Relaxed structures from a DFT study of the aqueous cleavage of the Si-F bond of Si(OH)3-F by water (helped by F⁻); 3 further explicit waters

They can include metastable forms and fragments. Learned potentials proposed many of the starting structures.

The products' complex (2 F, 11 H, 7 O and 1 Si atoms, charge -1, singlet), relaxed in B3LYP-D4 in a continuum of water:
21
pbc="F F F"
O 0.374 0.848 2.014
Si -1.014 1.257 1.241
O -2.01 -0.011 1.019
O -0.676 2.041 -0.158
F 2.336 0.004 0.363
O 1.342 -2.525 0.481
F 1.503 1.093 -1.463
O -0.245 -0.477 -2.845
O -1.883 2.247 2.215
O -1.121 -1.898 -0.627
H 1.137 0.526 1.483
H -1.702 -0.736 0.4
H 0.109 1.765 -0.682
H 0.408 0.111 -2.405
H 1.263 -2.747 1.422
H -0.936 0.121 -3.169
H -0.266 -2.183 -0.224
H -1.476 3.08 2.494
H 1.757 -1.634 0.466
H -0.856 -1.423 -1.45
H 1.954 0.54 -0.576
